{"compound": "polar orthorhombic (Pca21) HfO2 with Sr on 3.12% of the cation sites and compensating vacancies on 1.56% of the O sites", "system": "stress-free, one quasi-random Hf31SrO63 cell", "method": "r2SCAN+rVV10", "effective coordination number of strontium": 6.3, "average bond length of Sr [Å]": 2.435, "effective coordination number of hafnium": 6.7, "average bond length of Hf [Å]": 2.128, "effective coordination number of oxygen": 3.4, "average bond length of O [Å]": 2.129}
{"compound": "Sr-doped tetragonal (P42/nmc) Hf0.5Zr0.5O2 with Sr on 6.25% of cation sites and compensating vacancies on 3.12% of O sites", "system": "clamped to the polar phase's (001) plane at 0% biaxial strain, in its own lowest orientation, one quasi-random Hf15Zr15Sr2O62 cell", "method": "r2SCAN+rVV10", "remark": "the tetragonal cell is distorted, and is tetragonal only on average", "effective coordination number of strontium": 6.8, "average bond length of Sr [Å]": 2.476, "effective coordination number of hafnium": 6.5, "average bond length of Hf [Å]": 2.125, "effective coordination number of zirconium": 6.7, "average bond length of Zr [Å]": 2.153}